First-principles data

| Compound | Space group | Case | Functional | Remark | Result |
|---|---|---|---|---|---|
| GaIn3As2PSb | Pm, #6 | - | DFT (LDA) | - | average volume per atom 27.0 A^3/atom |
| calcium palladium phosphide CaPd2P4 | I4/mmm, #139 | - | DFT-HSE06 | - | C44 14.16 GPa; Poisson's ratio νH in the Hill approximation 0.361 |
| intermetallic V2Pt3Zn | P4/mmm, #123 | - | r2SCAN+rVV10 | - | electronic density of states near the Fermi level (within about 0.2 eV) 0.547 states/eV per atom |
| intermetallic Sc2Ag3 | I4/mmm, #139 | P = 2.5 GPa | DFT-r2SCAN | - | average volume per atom 18.7 A^3/atom |
| intermetallic AuPd2Al4 | Cmmm, #65 | - | DFT-HSE06 | - | electronic density of states near the Fermi level (within about 0.2 eV) 0.232 states/eV per atom |
| indium tin oxide InSnO3 | P-31m, #162 | - | HSE06+D3(BJ) | - | C13 66.64 GPa; C33 133.7 GPa; C44 16.73 GPa; Poisson's ratio νH in the Hill approximation 0.359; polycrystalline longitudinal elastic wave velocity vl 5.055 km s⁻¹; isotropic aggregate VS 2.373 km s⁻¹ |
| Ti4GeC2S | P-6m2, #187 | - | DFT-PBEsol | - | bulk resistivity at room temperature 26.9 uOhm cm |
| Al2B3N5 | R3m, #160 | -1.5% isotropic strain within the (0001) plane | DFT-PBEsol | - | average volume per atom 7.5 A^3/atom |
| Al2B3As3Sb2 | Imm2, #44 | - | MACE-MPA-0 (machine-learned potential) | doubtful: it relaxed to a cell whose proportions differ from the given one's by over 8% | G_VRH 32.44 GPa; Hill-averaged Young's modulus 86.45 GPa; Poisson's ratio νH in the Hill approximation 0.332; estimated Vickers hardness (empirical correlation) 4.899 GPa; polycrystalline longitudinal elastic wave velocity vl 5.155 km s⁻¹; isotropic aggregate VS 2.583 km s⁻¹ |
| hafnium zirconium vanadium nitride Hf3ZrV2N6 | P-6m2, #187 | - | MACE-MPA-0 (machine-learned potential) | without LO-TO splitting | ω_max(Γ) 566 cm-1 |
| Cd4ZnS2Te3 | R3m | - | r2SCAN-L | - | calculated band gap 0.44 eV |
| scandium indium gallium nitride Sc3InGa2N6 | P3m1, #156 | in the unit cell of Sc3InAl2N6 | BLYP | - | calculated smallest valence-to-conduction band gap at the same k-point 1.031 eV |